hydroxylated α-Al2O3(0001), with 15.3 bridging OH per nm², reaction O-H* + MgCp2 → O-Mg(C5H5)* + CpH (first ligand exchange), 1.37 nm² cell
functional: r2SCAN+rVV10
formed Mg-O bond length in the final state (FS): 2.02 Å